Computed values

At the transition-state theory on r2SCAN+rVV10 (no better than guessing on published processes) level, the initial uptake of methoxo(methyl)bis(methylcyclopentadienyl)hafnium after the inhibitor trimethoxy(propyl)silane (100 Pa; a full layer wherever it stays) on pristine W(110) compared with an amorphous Si$_{3}$N$_{4}$ surface carrying 4.3 NH$_{2}$ and 4.3 NH groups per nm² (partial pressure of the precursor: 10 Pa) (remark: this method missed its lab check on sticking probabilities; first steps on ideal surfaces, not a film's selectivity; one patch of a glass that a learned potential made; the slab has a lower form; this approach missed its lab check on selectivity) shows a log10 of the relative uptake rate on W(110) versus Si$_{3}$N$_{4}$ at 150 °C of -8.0.